Computed values

cubic Nb (columbium) (Im-3m, no. 229) / SCAN / DOS within ~0.2 eV of E_F: 1.488 states/eV per atom / Fermi-surface average of v_F: 5.758 10⁵ m/s
rhombohedral Au2 Nb3 Ti3 (R32, no. 155) / WC / DOS within ~0.2 eV of E_F: 0.675 states/eV per atom
Ti3S2Se2Te2 (P3m1) / TASK / DOS within ~0.2 eV of E_F: 0.298 states/eV per atom
tetragonal Co1 Pd2 Re1 (I4/mmm, no. 139) / r²SCAN / DOS within ~0.2 eV of E_F: 0.909 states/eV per atom / Fermi-surface average of v_F: 3.489 10⁵ m/s / isotropic shear modulus μ (Hill approximation): 114.1 GPa / Hill Young's modulus E_H: 300.4 GPa / stiffness matrix element C11: 353.4 GPa / stiffness matrix element C12: 263.9 GPa